First-principles data

formula & symmetry & method & remark & formation energy [eV/atom] \\
\hline
AsTe & I4/mmm & GGA-PBEsol & - & 0.07 \\
rhombohedral Pb$_2$Ge$_3$ & No. 166 & HSE & doubtful: it includes the strain energy of another functional's geometry & 0.24 \\
rhombohedral B$_3$AlAsSb$_3$ & No. 160 & TM & - & 0.38 \\
tetragonal WCu$_4$Al$_3$ & No. 139 & SevenNet-l3i5 (machine-learned potential) & - & -0.06 \\
trigonal HgCu$_2$S$_2$Te & No. 156 & HSE & - & -0.07 \\
trigonal SrMgAg$_2$Si$_2$ & No. 164 & r2SCAN+rVV10 & - & -0.22 \\
rhombohedral InBiTe$_2$ & No. 160 & LAK & doubtful: it includes the strain energy of another functional's geometry & -0.21 \\
hexagonal NaTlS$_2$ & No. 187 & r²SCAN & - & -0.65 \\
tetragonal MgPtAl$_5$ & No. 123 & DFT-LDA & - & -0.36 \\
NbMnTe4 & P2/m & r2SCAN+rVV10 & - & -0.43 \\
monoclinic Y$_2$SiC$_2$N$_6$ & No. 12 & DFT-LDA & doubtful: it includes the strain energy of another functional's geometry & -0.84 \\
rhombohedral Sr$_2$Sc & No. 166 & AM05 & - & 0.33 \\
tetragonal LaMgPtGe$_2$ & No. 119 & PET-OMat-S (machine-learned potential) & - & -0.82 \\
orthorhombic LaIrRh & No. 74 & r2SCAN+rVV10 & - & -0.75 \\
tetragonal CaAu$_2$Si$_2$ & No. 139 & HSE & - & -0.47 \\
trigonal CaLaAl$_2$Si$_2$ & No. 164 & LAK & - & -0.51 \\